According to PET-MAD-S 1.6 (machine-learned potential), HfZr2Nb2N5 in Cm has a lowest Γ-point phonon frequency excluding acoustic modes (imaginary reported as negative) of 113.8 1/cm.